Crystal	System	Theory	Remark	Core-level C 1s binding energy (from the vacuum level of the adsorbate-free surface, calibrated to one measured line) [eV]
fluorinated monoclinic HfO2(001), with 7.6 bridging F per nm²	C atom (bonded to H and 2 C) of intact adsorbed acetylacetone (enol), coverage 0.95 per nm²	r²SCAN ΔSCF on r²SCAN+rVV10 geometries	its lab check passed, but had no case like this; one of several forms of this termination; the surface is metastable, as it has a lower form	290.77